r²SCAN+rVV10 run on Ag (100) (Fm-3m) on top of KF (100) (Fm-3m) finished: d_min (film–substrate) = 2.74 Å, potential step due to the interface dipole = 1.54 eV
r²SCAN+rVV10 run on P63/mmc Mg(10-10) on Fm-3m NaI(100) finished: d_min (film–substrate) = 3.10 Å, potential step due to the interface dipole = 0.604 eV